Computed values

When Cu3O4 (P21, no. 4) is calculated with r2SCAN+U, the G is 53 GPa and the elastic modulus (E) is 136 GPa.

Measurements on ZrO2 (monoclinic, P21/c) find a shear modulus of 97 GPa (polycrystal, extrapolated to zero porosity). Measurements on ZrO2 (phase not stated) find a Young's modulus of 205 GPa (structural ceramic). We ran r2SCAN on zirconium(IV) oxide (ZrO2) (Pca21, no. 29) and found that its G is 107 GPa and its elastic modulus (E) is 273 GPa.

When Na2FeO3 (Cc, no. 9) is calculated with r2SCAN+U, the G is 43 GPa and the elastic modulus (E) is 106 GPa.

We ran r2SCAN+rVV10 on KYSe2 (R-3m, no. 166) and found that its G is 27 GPa and its elastic modulus (E) is 68 GPa.

When CuMg2GaS4 (I-4) is calculated with r2SCAN, the G is 27 GPa and the elastic modulus (E) is 72 GPa.

We ran r2SCAN on Nb4BeSi (P4/mcc, no. 124) and found that its G is 122 GPa and its elastic modulus (E) is 300 GPa.

When TiTa2VCr5 (Imm2, no. 44) is calculated with r2SCAN, the G is 94 GPa and the elastic modulus (E) is 248 GPa.

When HfTi7MnB18 (C2) is calculated with r2SCAN, the G is 247 GPa and the elastic modulus (E) is 556 GPa.

When MoMn5C2 (Cmmm, no. 65) is calculated with r2SCAN, the G is 91 GPa and the elastic modulus (E) is 225 GPa.

When thallium bismuth diselenide (TlBiSe2) (R-3m, no. 166) is calculated with r2SCAN+rVV10, the G is 23 GPa and the elastic modulus (E) is 58 GPa.

When LaRh2Al5 (Immm) is calculated with r2SCAN, the G is 46 GPa and the elastic modulus (E) is 119 GPa.

Measurements on Si2ON2 (Cmc21) find a shear modulus of 92 GPa (ceramic, hot-pressed) and a Young's modulus of 222 GPa (ceramic, hot pressed with 5 wt% MgO, 99% dense). When disilicon dinitride oxide (Si2ON2) (Cmc21, no. 36) is calculated with r2SCAN+rVV10, the G is 101 GPa and the elastic modulus (E) is 239 GPa.

When CuMnSBr (Pmn21, no. 31) is calculated with r2SCAN+U+rVV10, the G is 13 GPa and the elastic modulus (E) is 36 GPa.

We ran r2SCAN on Nb5Fe3 (P4/mmm, no. 123) and found that its G is 52 GPa and its elastic modulus (E) is 142 GPa.

When MnAlO2 (R-3m, no. 166) is calculated with r2SCAN, the G is 109 GPa and the elastic modulus (E) is 272 GPa.

When Fe2Co5Ga (P4/mmm, no. 123) is calculated with r2SCAN, the G is 104 GPa and the elastic modulus (E) is 265 GPa.